| Compound | Case | Method | Remark | Reaction energy per molecule (from the uncoated surface and the gas, negative if favourable) [eV] |
|---|---|---|---|---|
| adsorbate-free rutile-type SnO2(110) | ordered monolayer of the phosphonic acid C4H11O3P (R-PO(OH)2 → RPO3H* + H*, R = butyl, H* on a surface anion), grafting density 2.33 molecules/nm², 1 per simulation cell | BEEF-vdW on rev-vdW-DF2 geometries | not checked against measurements; sensitive to the slab's thickness; protons moved, so the layer isn't quite the equation's product | -3.30 |